{"formula": "Ta3WC2", "sg": "P3m1, No. 156", "xc": "PET-MAD-S 1.6 (machine-learned potential)", "mean atomic volume [Å³/atom]": 13}
{"formula": "ordered Ba0.5Ca0.5TiO3", "sg": "P4/mmm, No. 123", "case": "+0.8% uniaxial deformation along [110]", "xc": "r2SCAN meta-GGA", "strain energy [meV per atom]": 0.634, "axial stress under uniaxial loading (tensile positive) [GPa]": 2.359}
{"formula": "BTO", "sg": "Pm-3m, No. 221", "case": "with the lattice vectors of SrTiO3", "xc": "GGA-PBE", "frequency of the lowest Γ-point optical mode (negative values denote imaginary frequencies) [cm-1]": -93.78, "direction-averaged optical dielectric constant": 6.652, "expt.": "unstrained BaTiO3 (P4mm): electronic permittivity 5.76 (square of refractive index)"}
{"formula": "Ta2NbVO10", "sg": "Pm, No. 6", "case": "-0.8% (001) biaxial strain", "xc": "r2SCAN meta-GGA", "length of lattice vector a [Å]": 3.891, "lattice parameter b [Å]": 3.750, "unit-cell edge length c [Å]": 12.79, "ρ [g cm⁻³]": 5.925, "mean NN distance [Å]": 1.836, "minimum distance from V to its nearest neighbors [Å]": 1.604}
{"formula": "CsCl-type ZrRu", "xc": "GGA-PBEsol", "bulk elastic modulus [GPa]": 199}
{"formula": "wurtzite GaN", "sg": "P63mc", "xc": "DFT-LDA", "Debye temperature (elastic) [K]": 622.3, "expt.": "Debye temperature 600 K (298 K)"}
{"formula": "ordered In0.25Ga0.75P0.25As0.75", "sg": "Pmm2, No. 25", "case": "+1.5% uniaxial deformation along [010]", "xc": "GGA-PBE", "mean atomic volume [Å³/atom]": 25}
{"formula": "TaAl2", "sg": "P6222, No. 180", "case": "external pressure of 8 GPa", "xc": "AM05", "DOS near EF (about ±0.2 eV) [states/eV per atom]": 0.673}